formula, symmetry, case, theory, strain normal to the (001) plane [%]
Si7C, P-4m2, +0.5% biaxial strain in the (001) plane, r²SCAN, -0.354
Al6Cu2RhPt3, "I4mm, No. 107", under biaxial strain of -1% in the (001) plane, r²SCAN, 1.322
Co8Pd, "I4/mmm, No. 139", under biaxial strain of +1% in the (001) plane, r²SCAN, -1.271